Computed values

| Crystal | Symmetry | Method | Elastic constant (C11) [GPa] | Elastic constant (C12) [GPa] | Elastic constant (C13) [GPa] | Elastic constant (C22) [GPa] | Elastic constant (C23) [GPa] | Elastic constant (C33) [GPa] |
|---|---|---|---|---|---|---|---|---|
| Ba3Zn4Al2 | #12 | r2SCAN meta-GGA | 64.3 | 16.7 | 20.4 | 86.2 | 20.2 | 51.6 |